Calculated properties

According to r2SCAN meta-GGA, Nb-doped β-Ga2O3 (C2/m, 2.5% of Ga sites substituted, 9.5×10²⁰ cm⁻³) (uncharged dopants in a regular array, each next to 6 oxygen atoms, r2SCAN lattice as before doping, mirror-only site symmetry, SOC ignored) (remark: the same calculation in HSE06 missed its lab check; dopant states pin the Fermi level, so the carrier count is an estimate) has an a-axis optical mass m*_opt (undoped host, rigid bands, same electron concentration) of 0.382 m_0, an optical mass for E ∥ b in the rigid-band model of the undoped crystal at matched electron density of 0.376 m_0 and a c*-axis optical effective mass of the pure host with the Fermi level rigidly shifted to give the same electron density of 0.367 m_0.
According to LAK on r2SCAN geometries, Cl-doped β-Ga2O3 (C2/m, 1.11% of O sites substituted, 6.3×10²⁰ cm⁻³) (periodic array of neutral dopants, site beside 3 Ga (1 of them tetrahedral), at the undoped r2SCAN lattice, no spin-orbit coupling) (remark: the same calculation in HSE06 missed its lab check) has an a-axis optical mass m*_opt (undoped host, rigid bands, same electron concentration) of 0.400 m_0, an optical mass for E ∥ b in the rigid-band model of the undoped crystal at matched electron density of 0.393 m_0 and a c*-axis optical effective mass of the pure host with the Fermi level rigidly shifted to give the same electron density of 0.386 m_0.
At the LAK on r2SCAN geometries level, β-Ga2O3 (C2/m) with W on 4.17% of the Ga sites (1.6×10²¹ cm⁻³) (periodic array of neutral dopants, site beside 6 O, at the undoped r2SCAN lattice, site symmetry m, no spin-orbit coupling) (remark: the same calculation in HSE06 missed its lab check; dopant states pin the Fermi level, so the carrier count is an estimate) shows an a-axis optical mass m*_opt (undoped host, rigid bands, same electron concentration) of 0.306 m_0, an optical mass for E ∥ b in the rigid-band model of the undoped crystal at matched electron density of 0.305 m_0 and a c*-axis optical effective mass of the pure host with the Fermi level rigidly shifted to give the same electron density of 0.297 m_0.
According to r2SCAN meta-GGA, monoclinic β-Ga2O3 (C2/m) with 4.17% of the Ga atoms replaced by Ce (1.6×10²¹ cm⁻³) (uncharged dopants in a regular array, each next to 6 oxygen atoms, r2SCAN lattice as before doping, mirror-only site symmetry, SOC ignored) (remark: the same calculation in HSE06 missed its lab check; dopant states pin the Fermi level, so the carrier count is an estimate) has an a-axis optical mass m*_opt (undoped host, rigid bands, same electron concentration) of 0.350 m_0, an optical mass for E ∥ b in the rigid-band model of the undoped crystal at matched electron density of 0.347 m_0 and a c*-axis optical effective mass of the pure host with the Fermi level rigidly shifted to give the same electron density of 0.337 m_0.
According to r2SCAN meta-GGA, monoclinic β-Ga2O3 (C2/m) with 8.33% of the Ga atoms replaced by Nb (3.2×10²¹ cm⁻³) (uncharged dopants in a regular array, each next to 6 oxygen atoms, r2SCAN lattice as before doping, mirror-only site symmetry, SOC ignored) (remark: the same calculation in HSE06 missed its lab check; dopant states pin the Fermi level, so the carrier count is an estimate) has an a-axis optical mass m*_opt (undoped host, rigid bands, same electron concentration) of 0.389 m_0, an optical mass for E ∥ b in the rigid-band model of the undoped crystal at matched electron density of 0.383 m_0 and a c*-axis optical effective mass of the pure host with the Fermi level rigidly shifted to give the same electron density of 0.373 m_0.